Calculated properties

arsenic(III) selenide (C2/m), substitutional calcium on the arsenic site (Ca_As), on the 4i site with 6 Se neighbours at a mean 2.68 Å, in the growth that favours it most, with chemical potentials relative to the elements of -4.65 eV for Ca and -0.31 eV for As by r2SCAN+rVV10 with HSE06 band edges (remark: a lower state may be missing; not checked against measurements) -> E_form at the VBM (q = +1) 1.41 eV
amorphous Y₂O₃ network, reaction Y-O + NH3 → Y-NH2 + H-O of one molecule with one Y-O bond, at one 2.33 Å bond picked for a low product, with the attacked Y bonded to 7 O, and the leaving O to 4 Y at angles of 103°, 132° and 139° to the bond, with the molecule beside it, before it reacts by r2SCAN+rVV10 (remark: a learned potential made the glass; other bonds change too) -> QTAIM charge of the attacked Y center 2.19 e, atoms-in-molecules (AIM) net charge of the leaving oxygen -1.43 e, QTAIM charge of the molecule's N atom -1.43 e, partial charge (Bader) on the transferred H 0.43 e
reaction of S(O)₂(OH)(OOH) with SiH(OH)(SiH₃)₂ in water to give H₂SO₄ and SiH(OH)(SiH₃)(OSiH₃), undissociated molecules at 1 mol/L in pure water, no explicit solvent by LC-ωPBE-D3(BJ)/SMD//B3LYP-D4 (remark: checked against only a few measurements) -> ΔG of reaction (25 °C) -541.9 kJ mol⁻¹
interstitial Co in amorphous Nb₂O₅, charge +1, mean over cells' lowest sites by r2SCAN (remark: a learned potential made the glass; an electronic state is unsure) -> net Bader charge of Co 1.14 e, total magnetic moment 2 μB
gaseous Al(NCO)3, name: tris(isocyanato)aluminium by binary-encounter-Bethe (BEB) theory on Hartree-Fock orbitals with an ωB97M-V threshold (remark: this method missed its lab check) -> maximum total electron-impact ionization cross section 13.7 Å²
vacancy-compensated Ho-doped Pca2₁ HfO₂, Ho on 6.25% of cation sites and vacancies on 1.56% of O sites, stress-free, one quasi-random Hf30Ho2O63 cell by LDA -> orientationally averaged static dielectric constant, clamped cell 21.2, long-axis (a) static dielectric constant, strain-clamped 18.9, clamped static relative permittivity along b 22.9, static dielectric tensor component ε33 at fixed strain, with 3 along the polar axis c 21.7
H-terminated Si₀.₅Ge₀.₅(100)-(2×1) with one H per dimer atom, etch step H2O2(g) → H2O (near the surface, with no covalent bond to it) + O (on a further Si and a further Si), with the surface's Si-Si parted (the first reaction of H2O2 near the Si-Ge back bond of (*Ge)2(*GeH)SiH), near the site: one Ge that starts bonded to Si at 2.39, Si at 2.40, Si at 2.44 and Ge at 2.45 Å, 1.22 nm² cell by HSE06-D3(BJ)//r2SCAN+rVV10 (remark: not checked against measurements; one random arrangement of the alloy) -> reactant adsorption energy (negative if bound) -0.28 eV, relative energy of the product (separated reactants = 0) -4.84 eV
reaction Pt(CH3)2(CO)2* → Pt(CH2)(CH3)(CO)2* + H* on Si-terminated PtSi(011) (axes b < a < c) precovered with 2.5 H per nm², 1.58 nm² cell by optB88-vdW//rev-vdW-DF2 (remark: the same calculation in rev-vdW-DF2 missed its lab check on clean surfaces' barriers; it may split as it lands) -> forward activation barrier from the adsorbed reactant 1.46 eV